{"compound": "gaseous In(MeCp)", "system": "name: (methylcyclopentadienyl)indium", "method": "B2GP-PLYP-D3(BJ)//ωB97X-D3(BJ)", "remark": "not checked against measurements; a structure keeps a stray imaginary mode", "adiabatic ionization energy [eV]": 7.48}
{"compound": "bare Ru(0001)", "system": "methoxo(methyl)bis(methylcyclopentadienyl)hafnium adsorbed on a full inhibitor layer of (dimethylamino)trimethylsilane (bound by SiMe3(NMe2) → SiC5H14N* + ½ H2; 1.9 per nm²), less one molecule per cell,, 1.57 nm² cell", "method": "rev-vdW-DF2//r2SCAN+rVV10", "remark": "not checked against measurements", "molecular adsorption energy (negative if bound) [eV]": -1.07}
{"compound": "clean amorphous HfO2 surface", "system": "etch step (*F)3(*O)2(*OH)HfF → the surface without it + HfF4(g) (HfF4 leaving; once the site has reacted with 4 HF), surface unit cell of 1.19 nm²", "method": "RPBE//r2SCAN+rVV10", "remark": "not checked against measurements; one patch of a glass that a learned potential made", "reaction energy (to the separated products) [eV]": 1.19}
{"compound": "cuprite Cu2O", "system": "Sr_Cu, atoms exchanged with reservoirs of the pure elements", "method": "HSE06 hybrid DFT", "remark": "not checked against measurements", "formation energy with Fermi level in mid gap [eV]": -1.92, "most stable charge with Fermi level in mid gap [e]": 1, "formation energy with Fermi level at valence band top (charge +1) [eV]": -2.94, "formation energy with Fermi level at valence band top (charge 0) [eV]": -1.21}
{"compound": "amorphous indium gallium zinc oxide with an atomic ratio of In:Ga:Zn = 2:3:1", "system": "O atom (bonded to 2 In and 2 Ga; 3.84 Å from the defect) at an O vacancy holding one H (charge -1; as H on metal; the missing O was bonded to 1 In and 2 Ga; nearest metals Ga at 1.8 Å, Ga at 1.8 Å, In at 2.1 Å, Ga at 3.6 Å and Ga at 3.6 Å)", "method": "r2SCAN meta-GGA", "remark": "such values missed their lab check; a learned potential made the glass; it may ionize in a larger cell; metals trap two of the electrons, and in HSE06 such forms are almost never as stable as charge +1", "quadrupole coupling C_Q of ¹⁷O [MHz]": -2.17, "field-gradient asymmetry η": 0.53}
{"compound": "gaseous CoCl2(PH3)", "system": "name: dichloro(phosphine)cobalt", "method": "PBE0-D3(BJ)//ωB97X-D3(BJ)", "remark": "not checked against measurements", "vertical ionization energy [eV]": 9.22, "vertical electron affinity [eV]": 1.78, "adiabatic electron affinity [eV]": 2.05, "anion vertical detachment energy [eV]": 2.37}
{"compound": "bare amorphous InGaZnO4", "system": "surface In atom (bonded to 4 O, and to Cl of the adsorbate; 1.2 Å below the adsorbate-free surface's top heavy atom) beside intact adsorbed HfCl4, coverage 0.86 per nm²", "method": "HSE06 ΔSCF on r2SCAN+rVV10 geometries", "remark": "its lab check passed, but had no case like this; one small patch, and a learned potential made the glass; its calibration, in a metal, may not carry over", "core-level In 3d5/2 binding energy (from the vacuum level of the adsorbate-free surface, calibrated to one measured line) [eV]": 450.78}
{"compound": "surface reaction cyclo[C(CH3)N(CH3)SiHN(CH3)](ads) → cyclo[C(CH3)N(CH3)SiN(CH3)](ads) + H(ads) on Ir(111)", "method": "rev-vdW-DF2", "Si-H distance in the transition state (breaking bond) [Å]": 1.62, "magnitude of the transition state's imaginary frequency (rigid slab) [cm-1]": 734, "net Bader charge on the adsorbate in the transition state [e]": 0.41, "zero-point correction to the forward barrier [eV]": -0.09}